EuPtGe (No. 198)
functional: HISS
average DOS within approximately ±0.4 eV of the Fermi level: 0.201 states/eV per atom
spin polarization around the Fermi energy: 4.49 %
maximum spin magnetic moment on a single atom: 6.962 μ_B

Ni2AlSiGe2 (No. 1)
functional: r2SCAN meta-GGA
average DOS within approximately ±0.4 eV of the Fermi level: 0.225 states/eV per atom
mixing energy relative to Ni2AlGe3 and Ni2AlSi3 in the C2221 structure: 10.06 meV atom⁻¹

Mn2FePt2Ni7 (No. 65)
functional: SOGGA11
average DOS within approximately ±0.4 eV of the Fermi level: 1.026 states/eV per atom
spin polarization around the Fermi energy: -1.77 %
maximum spin magnetic moment on a single atom: 3.268 μ_B

Pt3Cu16Au2Zn3 (No. 1), intermediate pair configuration
functional: r²SCAN+SOC
average DOS within approximately ±0.4 eV of the Fermi level: 0.337 states/eV per atom